Calculated properties

Task: estimate the AM05 result for a (010) slab of Mg₂AgInS₄ (space group Cm) (t_film = 8.1 Å) (remark: doubtful: it includes the strain energy of another functional's geometry).
Answer: surface formation energy 0.4 J m-2

Task: estimate the SevenNet-0 (machine-learned potential) result for a neutral nitrogen vacancy defect (next to 6 Ta) in Ta₃Nb₂C₂N₃ (space group P3m1) (40-atom simulation cell, with respect to the elemental phases).
Answer: defect formation energy 2.5 eV